At the r²SCAN on HSE06 geometries level, the Li_Ga-Li_i complex in wurtzite GaN (charge +1, spin 1, about Cs symmetry, nucleus: Ga with 4 N at 1.93 to 1.94 Å, 1.94 Å from the atom with the most spin) shows a ⁶⁹Ga quadrupole coupling constant of 12.1 MHz and a Voronoi atomic spin population ρ of -0.008 electrons.